Simulation summary

I-covered InP(110) at a coverage of 12.2 I atoms/nm², starting from the clean surface, removal of one surface atom as InI(g), 1.47 nm² cell by RPBE//r²SCAN+rVV10 (remark: not checked against measurements; a lower structure may exist; a rebuilt layer, which a real surface needn't reach; an upper bound) -> energy required for removal at the least strongly held site found, any ligands being taken from the surface 0.06 eV